Computed values

According to HSE06+D3(BJ), Te2SbAsI2 (Pm, no. 6) has a TeAsI–TeSbI mixing energy (P21/m endmembers as reference) of 6.997 meV atom⁻¹.